formula; functional; result
NiSi3P4(102)/cubic ZnS(110) stack; r²SCAN+rVV10 with HSE06 band edges; "valence offset (film less substrate) 1.93 eV; conduction offset (film less substrate) -0.562 eV"
Fm-3m Li2S(110) on Immm LiC(112), fit 3; r²SCAN+rVV10; "work of separation 0.962 J/m²; shortest distance across 2.13 Å; interface dipole 0.264 eV"
BiAl0.75Sc0.25O3/LaAlO3 on Sr0.5Pb0.5Ti0.75Ge0.25O3(001); a dielectric-dependent hybrid + SOC; "hole barrier from the first layer into the second 0.912 eV; calculated first layer's gap 2.91 eV; calculated second layer's gap 5.36 eV"
RuAl2(001)/HgF2(111) interface; r²SCAN+rVV10; "work of separation 2.46 J/m²; shortest distance across 1.76 Å; interface dipole -1.62 eV"
Ge3N4(10-10)/InGaP2(100) [zincblende (110)] stack; r²SCAN+rVV10 with HSE06 band edges; "valence offset (film less substrate) -1.34 eV; conduction offset (film less substrate) 0.706 eV"
cubic CuI(110)/MoSe2(0001) interface, coincidence cell 2; r²SCAN+rVV10; "work of separation 0.212 J/m²; shortest distance across 3.73 Å; interface dipole -0.167 eV"
RuB2(001)/orthorhombic BiVO4(010) interface; r²SCAN+rVV10; "shortest distance across 2.07 Å; interface dipole -2.03 eV"
NdGa2(10-12)/CrN(100) interface; r²SCAN+rVV10; "shortest distance across 1.97 Å; interface dipole 0.669 eV"